Compound & Symmetry & Theory & Volume [Å³/atom] \\
\hline
SrAu4Tl & F-43m & DFT (r2SCAN) & 21.9 \\
rhombohedral F6Hg3Sn & No. 148 & r²SCAN+rVV10 & 17.1 \\